First-principles data

| Formula | Space group | System | Method | VBM depth below vacuum [eV] |
|---|---|---|---|---|
| monoclinic PdSO4(001) surface | C2/c | terminated by half a plane of Pd over O, from the bulk band edges | HSE06 hybrid DFT | 8.35 |
| bandylite (Cu[B(OH)4]Cl) | - | (102) face, terminated by Cl (out of Cu2O2H2Cl2) over H (out of OH), O (out of BO), half a plane of H, half a plane of H, O, B (out of BO), O (out of OH), Cu2O2H2Cl (out of Cu2O2H2Cl2) and OH, from the bulk band edges | HSE06 hybrid DFT | 8.75 |
| Mg2SnGeN4 | Pmn21 | (110) surface, ending in SnN over Mg, from the bulk band edges | HSE06 hybrid DFT | 5.38 |
| tetragonal MgBeSn2As4(110) surface | I-4 | terminated by As over MgSn, from the bulk band edges | HSE06 hybrid DFT | 5.14 |
| triclinic C18H20Cu2I2N2O4S2(1-11) surface | P-1 | terminated by half a plane of H2I2 over H, from the bulk band edges | r2SCAN+rVV10 | 4.73 |
| trigonal SrNbVO6(10-10) surface | P3 | terminated by half a plane of SrO2 over Nb, from the bulk band edges | r2SCAN meta-GGA | 7.25 |
| tetragonal Rb2PdH4(100) surface | P4_2/mnm | terminated by H over Rb2PdH2, from the bulk band edges | r2SCAN meta-GGA | 4.84 |
| La2Si3O9 | P63/m | (10-10) surface, ending in 2 O over 2 O and 2 La, from the bulk band edges | HSE06 hybrid DFT | 7.64 |